Simulation summary

compound & case & theory & effective coordination number of Ce & mean bond length of Ce [Å] & effective coordination number of Zr & mean bond length of Zr [Å] & effective coordination number of O & mean bond length of O [Å] \\
\hline
ZrO$_2$:Ce (Pca2₁, Ce on 12.5% of cation sites) & film constrained in plane to the (111) net of the polar phase, biaxially strained by -2%, own lowest-energy orientation, alloy modeled by one Zr$_{28}$Ce$_4$O$_{64}$ SQS & r²SCAN+rVV10 & 6.8 & 2.263 & 6.7 & 2.137 & 3.4 & 2.147 \\